Calculated properties

crystal	space group	case	functional	result
Pd3Sn	P-6m2, No. 187	+1.2% equibiaxial strain in (0001)	revTPSS	⟨v_F⟩ 4.034 10⁵ m/s
ZrTiPb2	Pmma	-	DFT (LDA)	length of lattice vector a 8.280 Å; lattice parameter b 4.117 Å; c 5.038 Å; ρ_calc 10.71 g/cm³; mean distance to the closest neighbouring atom 2.920 Å